1. Hf3PdPt2ZnIn2 (Amm2, No. 38): r2SCAN meta-GGA Hf 5d contribution to N(EF) in states per eV per Hf atom 0.35, Pd 4d contribution to N(EF) in states per eV per Pd atom 0.081, Pt 5d contribution to N(EF) in states per eV per Pt atom 0.11, Zn 3d contribution to N(EF) in states per eV per Zn atom 0.004, In 5s contribution to N(EF) in states per eV per In atom 0.014, In 5p contribution to N(EF) in states per eV per In atom 0.15
2. Sc2WCo5B2 (P4/mbm, No. 127): r2SCAN meta-GGA electronic density of states at the Fermi level N(EF) 0.34 per eV per atom
3. Pd6CuAg2 (C2/m): r2SCAN meta-GGA elastic tensor component C11 223 GPa, elastic tensor component C12 141 GPa, elastic tensor component C13 114 GPa, elastic tensor component C22 197 GPa, elastic tensor component C23 143 GPa, elastic tensor component C33 215 GPa
4. SrV2O6 (C2/m, No. 12): r2SCAN meta-GGA ΔE_hull 18 meV per atom, E_coh 5.93 eV atom⁻¹, density 3.43 g/cm^3